Computed values

Formula  Space group  System  Functional  Remark  Result
Al3InAs4  No. 215  substitutional tungsten impurity at the indium site (W_In), chemically ordered alloy  HSE06 hybrid DFT  -  highest thermodynamically stable charge state 1 e; minimum stable charge q_min -1 e
germanium (Ge)  -  substitutional tantalum dopant (Ta_Ge), at the measured lattice, charge -1, spin 1, about Td symmetry, nucleus: Ta with 4 Ge at 2.52 Å, part of the defect and with the most spin  PBEsol on HSE06 geometries  transition-metal guests' couplings missed their lab check; much of the isotropic part may be the PAW potential's error; the PAW potential made test molecules' isotropic parts too large; the orbital term is left out, and may be large; the isotropic part lacks core polarization  isotropic hyperfine interaction parameter for tantalum-181 -33.7 MHz
bare TiO2 anatase (101) surface  -  surface Ti atom (bonded to 5 O, and to Cl of the adsorbate; 0.8 Å below the adsorbate-free surface's top heavy atom; one of 2 alike) beside reacted SiCl4 (split into Cl3Si (on O and Ti) and Cl (on Ti)), coverage 0.86 × 10¹⁴ cm⁻²  r²SCAN ΔSCF on r²SCAN+rVV10 geometries  its lab check passed, but had no case like this; its calibration, in a metal, may not carry over; other products may be lower; less sure for a transition metal in a compound  Ti 2p3/2 BE (vs. E_vac of the adsorbate-free surface, one-point calibration to experiment) 463.22 eV
indium monophosphide (InP)  -  substitutional arsenic impurity at the indium site (As_In), total magnetization (μB): 0 for q = +2, 1 for q = +1  DD-r²SCAN  such barriers missed their lab check, and real ones can be far lower  Marcus barrier height for electron trapping at the defect with charge +2 0.35 eV; ΔEb for hole capture, q = +1 (classical, from potential energy curves along the configuration coordinate) 0.12 eV; Marcus barrier height for hole trapping at the defect with charge +1 0.10 eV